First-principles data

PBEsol+D3 predicts that Li2SrO2 (#164) has a mean atomic volume of 12 Å³ per atom.
MACE-MPA-0 (machine-learned potential) predicts that GaAlN2 (P4/nmm) (at 10 GPa) has a mean atomic volume of 9 Å³ per atom.
DD-RSH-CAM gives gamma-indium monoselenide (#160) (ε_[1-100] = -2%, uniaxial) a calculated min. direct gap of 1.625 eV. Experiment gives unstrained InSe (rhombohedral, R3m) a smallest direct gap of 1.35 eV.
HSE06 gives Sc4BiAs2Te (Cmmm) a N(E) within ~0.4 eV of EF of 0.258 states/eV per atom, a Hill-averaged shear modulus GH of 50.09 GPa, an E_Hill of 124.1 GPa, an ω_max(Γ) of the simulation cell of 280.1 1/cm, an enthalpy of mixing ΔH_mix from the Cmmm end members Sc4Bi3Te and Sc4As3Te of 89.71 meV/atom and an isotropic Poisson ratio (VRH) of 0.238.
HSE06 gives InSnSb (#216) a lowest zone-center optical phonon frequency (negative if imaginary) of 56.17 1/cm.
PBEsol predicts that SbAsV2O8 (P2) has an E_form of -1.9 eV atom⁻¹.
r2SCAN gives Pt3Ag2Cu (P-3m1) an E_form of -0.1 eV atom⁻¹.
LDA predicts that Pb2SiGe3 (#8) (P = 2 GPa) has a N(E) within ~0.2 eV of EF of 0.051 states/eV per atom.